Relaxed structures from a DFT study of the N vacancy at the perfect basal screw dislocation in AlN (P63mc)

They can include metastable forms and reference structures, such as a clean host or a free molecule. Learned potentials proposed many of the starting structures, and made any amorphous part.

The defect in the dipole's cell (Al288N287, charge +3), relaxed in r2SCAN:
575
Lattice="16.2484 -14.9327 1.5532 16.1962 14.9327 -1.5536 0 0 12.4276" pbc="T T T"
N 22.733 7.18 -0.665
Al 10.141 7.76 -0.596
Al 20.935 7.784 -0.481
N 20.941 9.668 -0.459
Al 11.946 10.237 -0.452
Al 11.948 5.284 -0.378
N 11.937 7.183 -0.433
N 17.342 7.172 -0.358
Al 15.542 7.767 -0.355
N 15.547 9.66 -0.363
Al 17.339 10.258 -0.359
N 15.551 4.682 -0.266
N 20.951 4.697 -0.349
Al 17.333 5.282 -0.279
N 17.335 12.151 -0.294
Al 15.544 12.737 -0.273
N 11.927 2.197 -0.152
Al 20.906 2.812 -0.173
N 17.318 2.179 -0.097
Al 15.519 2.786 -0.116
N 15.55 -0.301 0.137
Al 17.329 0.278 0.118
Al 29.071 2.784 0.135
N 20.944 -0.313 0.233
Al 11.95 0.295 0.168
N 3.776 2.211 0.177
N 25.509 2.177 0.17
N 17.334 -2.788 0.301
Al 15.537 -2.2 0.275
Al 22.704 0.3 0.349
N 11.955 -2.792 0.363
Al 20.938 -2.217 0.394
N 10.193 -0.3 0.358
Al 10.169 -2.183 0.506
Al 7.443 2.803 0.517
N 10.157 -5.261 0.618
Al 22.751 -4.689 0.625
N 22.741 -2.774 0.603
Al 23.929 2.942 0.625
N 7.441 4.703 0.584
Al 25.513 5.33 0.569
N 26.391 -5.267 0.934
Al 6.537 -4.66 0.929
N 23.707 4.714 0.939
N 9.214 7.191 0.943
Al 23.648 7.77 0.871
N 6.525 -2.768 0.959
Al 26.414 -2.203 1.04
Al 9.226 5.282 0.958
N 20.035 7.18 1.099
Al 12.848 7.764 1.126
N 12.851 9.66 1.109
Al 20.033 10.263 1.113
N 28.188 -2.795 1.189
Al 4.735 -2.188 1.168
N 26.382 -0.302 1.185
N 9.178 2.202 1.242
N 12.856 4.69 1.204
Al 20.025 5.309 1.18
N 14.643 7.175 1.199
Al 18.233 7.778 1.183
N 18.241 9.665 1.188
Al 14.648 10.246 1.19
Al 6.48 0.338 1.299
N 18.255 4.671 1.289
Al 14.644 5.28 1.268
N 14.643 12.142 1.265
Al 18.235 12.745 1.267
N 4.721 -0.293 1.367
N 31.783 -0.298 1.417
Al 1.127 0.303 1.447
Al 28.176 0.272 1.371
N 20.023 2.167 1.442
Al 12.836 2.795 1.387
Al 18.173 2.778 1.424
N 14.628 2.193 1.456
N 14.652 -12.743 1.645
Al 18.245 -12.13 1.685
N 12.866 -0.299 1.738
N 18.248 -0.304 1.707
Al 14.64 0.291 1.67
Al 20.031 0.258 1.744
N 28.149 2.175 1.68
N 18.256 -10.229 1.831
Al 14.668 -9.654 1.835
N 14.647 -2.789 1.846
Al 18.219 -2.209 1.845
Al 4.684 2.819 1.773
Al 26.399 2.789 1.826
N 12.87 -10.256 1.888
Al 20.047 -9.632 1.926
N 14.648 -7.76 1.908
Al 18.242 -7.168 1.929
N 18.243 -5.27 1.926
Al 14.647 -4.684 1.918
N 20.017 -2.8 1.936
Al 12.854 -2.193 1.89
Al 9.218 0.287 1.903
N 6.437 2.191 1.936
N 20.046 -7.729 2.022
Al 12.86 -7.163 1.977
N 12.854 -5.275 1.998
Al 20.032 -4.702 1.991
N 9.233 -2.775 2.104
Al 23.717 -2.243 2.106
N 23.649 -0.243 2.086
N 26.384 4.661 2.077
Al 6.505 5.284 2.125
N 9.252 -7.741 2.154
Al 23.67 -7.156 2.241
N 23.671 -5.223 2.222
Al 9.245 -4.669 2.192
N 7.451 -5.272 2.46
Al 25.487 -4.694 2.473
Al 7.453 -2.174 2.499
N 22.734 7.119 2.452
Al 10.143 7.76 2.511
N 25.464 -2.779 2.553
N 10.159 4.699 2.559
Al 22.755 5.227 2.553
Al 20.945 7.773 2.631
N 20.947 9.659 2.647
N 3.829 -2.78 2.723
N 7.498 -0.283 2.708
Al 25.413 0.278 2.743
Al 11.948 5.285 2.729
N 11.938 7.183 2.673
N 17.341 7.171 2.745
N 15.547 9.659 2.744
Al 11.95 10.238 2.655
Al 17.338 10.259 2.748
Al 29.105 -2.209 2.767
Al 10.152 2.809 2.783
N 15.55 4.683 2.839
N 20.946 4.674 2.769
Al 17.332 5.283 2.829
Al 15.541 7.766 2.751
N 17.334 12.151 2.813
Al 15.544 12.736 2.834
N 29.095 -0.312 2.903
N 2.029 -0.291 2.976
Al 3.811 0.32 2.968
Al 30.884 0.287 2.985
N 11.927 2.198 2.954
N 17.32 2.188 3.019
Al 15.515 2.788 2.994
Al 20.529 2.913 2.994
N 17.347 -12.731 3.213
Al 15.565 -12.144 3.214
N 15.549 -0.3 3.243
Al 17.327 0.281 3.232
Al 29.092 2.785 3.233
Al 11.95 0.295 3.275
N 3.777 2.211 3.283
N 25.303 2.171 3.335
N 15.561 -10.247 3.372
Al 17.354 -9.648 3.392
N 17.338 -2.788 3.413
Al 15.538 -2.2 3.385
N 20.918 -0.345 3.364
N 20.958 -10.211 3.478
Al 11.988 -9.651 3.473
N 11.948 -7.763 3.537
N 17.343 -7.753 3.473
Al 15.549 -7.168 3.463
N 15.547 -5.273 3.472
Al 17.337 -4.689 3.472
N 11.953 -2.795 3.47
Al 20.84 -2.278 3.51
N 10.192 -0.3 3.464
Al 20.958 -7.153 3.59
N 20.967 -5.226 3.577
Al 11.953 -4.682 3.559
Al 10.168 -2.184 3.613
Al 7.443 2.803 3.622
Al 10.162 -7.158 3.703
N 10.155 -5.272 3.732
Al 22.753 -4.652 3.746
N 22.738 -2.613 3.724
Al 22.728 -0.441 3.666
N 7.441 4.704 3.688
Al 25.452 5.249 3.68
N 22.752 -7.735 3.768
N 26.396 -5.268 4.039
Al 6.538 -4.659 4.035
Al 23.642 7.764 3.974
N 6.524 -2.768 4.065
Al 26.412 -2.209 4.149
N 23.645 4.544 4.1
Al 9.226 5.283 4.065
N 9.215 7.193 4.05
N 20.032 7.184 4.203
Al 12.847 7.764 4.234
N 12.85 9.66 4.217
Al 20.033 10.26 4.218
N 28.191 -2.795 4.293
Al 4.735 -2.186 4.275
N 26.404 -0.308 4.275
N 9.178 2.201 4.347
N 12.855 4.69 4.309
Al 20.014 5.326 4.346
N 14.643 7.176 4.305
Al 18.229 7.78 4.289
N 18.24 9.665 4.293
Al 14.647 10.246 4.298
Al 6.481 0.339 4.406
N 18.246 4.676 4.392
Al 14.642 5.281 4.376
N 14.642 12.142 4.372
Al 18.235 12.744 4.374
N 4.721 -0.293 4.474
N 31.782 -0.299 4.524
Al 28.195 0.26 4.466
Al 12.834 2.795 4.494
Al 1.127 0.302 4.554
N 14.626 2.193 4.564
N 19.957 2.166 4.557
Al 23.944 2.735 4.641
Al 18.146 2.785 4.583
N 14.664 -12.746 4.748
Al 18.247 -12.131 4.792
N 12.864 -0.3 4.844
N 18.231 -0.31 4.818
Al 14.638 0.291 4.779
N 28.179 2.164 4.763
N 18.256 -10.23 4.938
Al 14.671 -9.653 4.942
Al 20.005 0.264 4.864
Al 4.685 2.818 4.88
Al 26.472 2.799 4.898
N 12.875 -10.258 4.998
Al 20.047 -9.633 5.03
N 14.649 -7.76 5.015
Al 18.241 -7.17 5.036
N 18.241 -5.273 5.034
Al 14.646 -4.685 5.025
N 14.646 -2.79 4.953
Al 12.853 -2.195 4.997
Al 18.215 -2.213 4.972
Al 9.218 0.287 5.009
N 6.438 2.192 5.042
N 20.045 -7.731 5.122
Al 12.861 -7.163 5.082
N 12.855 -5.277 5.103
Al 20.029 -4.708 5.128
N 20.016 -2.808 5.084
N 9.232 -2.775 5.21
N 23.747 -0.404 5.23
N 26.386 4.661 5.181
Al 6.507 5.281 5.231
N 9.228 -7.794 5.263
Al 23.67 -7.158 5.343
N 23.675 -5.221 5.315
Al 9.243 -4.668 5.298
Al 23.73 -2.299 5.395
N 7.451 -5.277 5.561
Al 25.5 -4.707 5.587
Al 7.453 -2.173 5.606
N 22.729 7.141 5.551
Al 10.143 7.756 5.625
N 25.503 -2.804 5.676
N 10.16 4.696 5.664
Al 22.708 5.257 5.656
Al 20.938 7.778 5.743
N 3.829 -2.782 5.827
N 7.498 -0.282 5.814
Al 25.468 0.225 5.839
Al 11.949 5.284 5.836
N 11.939 7.181 5.78
N 17.34 7.173 5.85
N 20.944 9.663 5.755
Al 11.949 10.236 5.766
Al 29.103 -2.209 5.877
N 22.621 2.106 5.907
Al 10.152 2.807 5.889
N 15.546 4.683 5.945
N 20.926 4.675 5.868
Al 17.327 5.286 5.943
Al 15.54 7.767 5.858
N 15.546 9.66 5.851
Al 17.338 10.258 5.856
N 17.334 12.15 5.92
Al 15.544 12.736 5.942
N 29.094 -0.31 6.012
N 2.03 -0.292 6.083
Al 3.811 0.319 6.075
Al 30.884 0.287 6.092
N 11.927 2.197 6.061
N 17.296 2.182 6.141
Al 15.506 2.787 6.109
Al 20.877 2.788 6.056
N 17.347 -12.733 6.32
Al 15.566 -12.145 6.323
Al 17.317 0.281 6.346
N 25.305 2.207 6.309
Al 29.085 2.79 6.347
N 15.541 -0.304 6.352
N 20.938 -0.335 6.447
Al 11.949 0.295 6.382
N 3.778 2.21 6.39
N 15.562 -10.248 6.48
Al 17.355 -9.649 6.5
N 17.331 -2.792 6.527
Al 15.535 -2.202 6.495
N 20.957 -10.211 6.584
Al 11.985 -9.64 6.575
N 11.946 -7.757 6.64
N 17.344 -7.753 6.582
Al 15.55 -7.168 6.571
N 15.546 -5.275 6.579
Al 17.336 -4.691 6.583
N 11.952 -2.797 6.576
Al 20.935 -2.238 6.637
N 10.192 -0.301 6.57
Al 22.698 0.252 6.598
Al 20.953 -7.174 6.7
N 20.956 -5.271 6.688
Al 11.95 -4.686 6.664
Al 10.168 -2.184 6.719
Al 7.442 2.801 6.73
Al 10.153 -7.168 6.799
N 10.152 -5.278 6.831
N 7.441 4.7 6.796
Al 25.447 5.282 6.792
N 22.755 -7.741 6.872
Al 22.748 -4.709 6.875
N 22.733 -2.807 6.869
Al 6.537 -4.661 7.14
Al 23.642 7.771 7.077
N 26.397 -5.276 7.156
N 6.524 -2.769 7.17
N 23.657 4.646 7.191
Al 9.229 5.275 7.174
N 9.221 7.177 7.161
Al 26.418 -2.208 7.272
Al 23.605 2.764 7.349
N 20.031 7.174 7.308
Al 12.848 7.763 7.341
N 12.852 9.658 7.325
Al 20.031 10.262 7.326
N 28.194 -2.796 7.407
Al 4.735 -2.188 7.381
N 26.414 -0.293 7.387
N 12.854 4.69 7.417
Al 20.014 5.29 7.423
N 14.644 7.175 7.413
Al 18.233 7.773 7.397
N 18.24 9.663 7.4
Al 14.647 10.247 7.406
Al 6.48 0.337 7.514
N 9.178 2.2 7.454
N 18.235 4.682 7.5
Al 14.642 5.28 7.485
N 14.643 12.143 7.48
Al 18.234 12.744 7.482
N 4.72 -0.294 7.581
N 31.784 -0.299 7.63
Al 28.195 0.279 7.576
N 19.983 2.176 7.633
Al 12.832 2.795 7.604
Al 1.128 0.302 7.661
N 14.62 2.192 7.676
Al 18.198 2.786 7.663
N 14.657 -12.745 7.856
Al 18.247 -12.132 7.9
N 18.236 -0.311 7.918
Al 14.636 0.291 7.888
N 28.13 2.185 7.86
N 18.255 -10.233 8.046
Al 14.67 -9.652 8.048
N 12.862 -0.301 7.952
Al 20.009 0.281 7.95
Al 4.684 2.814 7.988
Al 26.381 2.814 7.992
N 12.872 -10.253 8.098
Al 20.046 -9.64 8.141
N 14.648 -7.759 8.121
Al 18.245 -7.169 8.145
N 18.245 -5.271 8.142
Al 14.645 -4.685 8.133
N 14.644 -2.791 8.061
Al 12.852 -2.196 8.103
Al 18.232 -2.212 8.072
Al 9.218 0.286 8.115
N 20.043 -7.744 8.235
Al 12.858 -7.162 8.188
N 12.853 -5.276 8.21
Al 20.037 -4.698 8.227
N 20.029 -2.797 8.181
N 23.716 -0.312 8.236
N 6.438 2.189 8.15
N 9.233 -2.775 8.315
N 26.378 4.676 8.281
Al 6.505 5.273 8.341
N 9.234 -7.769 8.367
N 23.684 -5.269 8.436
Al 9.244 -4.669 8.401
Al 23.68 -2.22 8.421
Al 23.676 -7.178 8.459
N 7.451 -5.27 8.666
Al 25.481 -4.694 8.691
Al 7.453 -2.175 8.712
Al 22.717 5.285 8.749
N 22.73 7.165 8.659
Al 10.142 7.76 8.729
N 25.468 -2.78 8.775
N 10.161 4.691 8.774
Al 20.933 7.776 8.844
N 3.827 -2.781 8.934
N 7.499 -0.284 8.921
Al 25.455 0.246 8.949
Al 11.948 5.284 8.944
N 11.938 7.182 8.888
N 20.942 9.665 8.861
Al 11.948 10.237 8.87
Al 29.106 -2.205 8.984
N 22.623 2.139 8.967
Al 10.152 2.804 8.998
N 20.936 4.687 8.97
Al 17.329 5.283 9.046
N 17.339 7.174 8.96
Al 15.541 7.767 8.966
N 15.546 9.66 8.959
Al 17.338 10.257 8.963
N 17.333 12.151 9.028
Al 15.543 12.738 9.049
N 29.099 -0.304 9.115
Al 20.873 2.795 9.146
N 15.546 4.683 9.054
N 2.027 -0.291 9.192
Al 3.81 0.318 9.183
Al 30.887 0.291 9.198
N 11.926 2.196 9.17
N 17.316 2.186 9.236
Al 15.522 2.787 9.21
N 17.347 -12.733 9.427
Al 15.566 -12.142 9.428
Al 17.327 0.286 9.444
Al 29.077 2.791 9.44
N 15.548 -0.301 9.458
N 20.937 -0.317 9.549
Al 11.949 0.294 9.489
N 3.775 2.209 9.499
N 25.399 2.187 9.508
N 15.562 -10.246 9.585
Al 17.355 -9.648 9.606
N 17.336 -2.79 9.628
Al 15.54 -2.2 9.598
N 20.956 -10.219 9.694
Al 11.979 -9.643 9.678
N 11.947 -7.756 9.747
N 17.344 -7.753 9.688
Al 15.551 -7.167 9.677
N 15.547 -5.273 9.685
Al 17.338 -4.688 9.686
N 11.952 -2.794 9.683
Al 20.94 -2.222 9.73
N 10.192 -0.3 9.677
Al 22.697 0.281 9.656
Al 20.956 -7.171 9.805
N 20.963 -5.267 9.791
Al 11.952 -4.681 9.771
Al 10.168 -2.183 9.825
Al 7.443 2.8 9.839
Al 10.158 -7.155 9.902
N 10.155 -5.268 9.937
N 22.741 -2.778 9.947
N 7.442 4.699 9.906
Al 25.465 5.301 9.889
N 22.752 -7.755 9.984
Al 22.756 -4.69 9.962
Al 6.535 -4.659 10.246
Al 23.72 2.807 10.239
Al 23.648 7.787 10.18
N 26.394 -5.267 10.259
N 6.524 -2.768 10.277
N 23.676 4.674 10.284
Al 9.229 5.276 10.279
N 9.22 7.18 10.266
Al 26.412 -2.212 10.367
N 20.032 7.178 10.418
Al 12.848 7.763 10.448
N 12.85 9.659 10.432
Al 20.031 10.263 10.432
N 28.193 -2.797 10.51
Al 4.735 -2.188 10.488
N 26.426 -0.311 10.484
N 12.855 4.69 10.525
Al 20.02 5.293 10.518
N 14.644 7.175 10.521
Al 18.233 7.773 10.503
N 18.24 9.663 10.508
Al 14.646 10.247 10.512
Al 6.48 0.337 10.621
N 9.178 2.199 10.563
N 18.242 4.683 10.609
Al 14.643 5.279 10.59
N 14.641 12.144 10.587
Al 18.234 12.745 10.588
N 4.72 -0.294 10.688
N 31.779 -0.296 10.739
Al 28.202 0.277 10.68
Al 12.835 2.794 10.709
Al 1.125 0.303 10.77
N 14.626 2.192 10.778
N 20.004 2.188 10.755
Al 18.211 2.787 10.759
N 14.654 -12.742 10.956
Al 18.244 -12.132 11.007
N 18.244 -0.307 11.022
Al 14.64 0.291 10.991
N 28.176 2.179 10.973
N 12.865 -0.299 11.059
Al 20.018 0.288 11.053
Al 4.684 2.818 11.095
Al 26.443 2.814 11.075
N 12.871 -10.251 11.201
N 18.254 -10.233 11.153
Al 14.669 -9.652 11.153
Al 20.046 -9.638 11.246
N 14.649 -7.759 11.227
N 18.247 -5.269 11.247
Al 14.646 -4.684 11.238
N 14.645 -2.79 11.165
Al 12.854 -2.194 11.209
Al 18.235 -2.209 11.17
Al 9.218 0.285 11.224
N 20.043 -7.741 11.34
Al 12.861 -7.16 11.293
Al 18.245 -7.167 11.25
N 12.854 -5.274 11.316
Al 20.04 -4.693 11.322
N 20.033 -2.791 11.278
N 23.721 -0.292 11.344
N 6.437 2.19 11.258
N 9.234 -2.769 11.423
N 26.392 4.686 11.383
Al 6.507 5.281 11.448
N 9.24 -7.753 11.473
N 23.682 -5.263 11.536
Al 9.246 -4.662 11.508
Al 23.681 -2.203 11.492
Al 23.675 -7.174 11.56
N 7.453 -5.258 11.775
Al 25.479 -4.689 11.793
Al 7.453 -2.175 11.82
Al 22.723 5.311 11.833
N 25.463 -2.774 11.882
N 10.16 4.695 11.881
N 3.828 -2.779 12.042
N 7.498 -0.284 12.029
Al 25.476 0.246 12.026
Al 29.102 -2.206 12.089
Al 10.152 2.806 12.105
N 29.086 -0.305 12.232
N 22.638 2.139 12.156
N 2.028 -0.291 12.297
Al 3.81 0.319 12.289
Al 30.879 0.289 12.31
N 17.341 -12.732 12.535
Al 15.557 -12.144 12.536
N 15.559 -10.247 12.692
Al 17.353 -9.648 12.712
N 20.958 -10.212 12.801
Al 11.991 -9.639 12.785
N 17.344 -7.752 12.794
Al 15.549 -7.167 12.783
N 15.546 -5.273 12.792
Al 17.337 -4.688 12.79
N 11.952 -7.753 12.854
Al 20.956 -7.169 12.908
N 20.961 -5.263 12.892
Al 11.955 -4.679 12.878
Al 10.167 -7.144 13.007
N 22.755 -7.742 13.093
